Within rev-vdW-DF2, a Ba dopant on a Na site (11-fold site) in Na5Cd2As3 (I4/mmm, tetragonal) (dopant: Ba, 20%) is found to have an electronic DOS in a window of about ±0.4 eV centered on the Fermi energy of 0.266 states/eV per atom.